Computed values

Crystal  Symmetry  System  Method  Remark  Surface energy γ [J m-2]
BaLa₃MgAlO₈  Amm2, #38  (110) facet  r2SCAN meta-GGA  -  1.1
LaNiCuSi₂  I4̄m2, #119  (112) facet, without spin polarization  r2SCAN meta-GGA  -  1.4
KLi₂BN₂  I4/mmm, #139  (101) facet  r2SCAN meta-GGA  -  0.5
Tc3Fe13  Amm2  (111) surface  r2SCAN meta-GGA  -  2.6
Al₅Ge  Cmmm, #65  (131) facet  DFT (PBEsol)  -  0.8
Y2MgTe4  Fd-3m  (100) surface  r2SCAN meta-GGA  may be polar  0.5
LaSnH  Cmcm, #63  (131) facet  r2SCAN meta-GGA  -  0.8
LaBi₃S₆  P2₁/m, #11  (101̄) facet  r²SCAN+rVV10  -  0.4
Ti₂Ge₃Si  Pmma, #51  (102) facet  r2SCAN meta-GGA  -  1.2
CoNi₈  I4/mmm, #139  (211) facet  r²SCAN+rVV10  -  2.9
D0a NbPt₃  -  (021) facet  r²SCAN+rVV10  -  2.5
C40 CrSi₂  P6₂22, #180  (101̄1) facet, without spin polarization  DFT-LDA  may be polar  2.5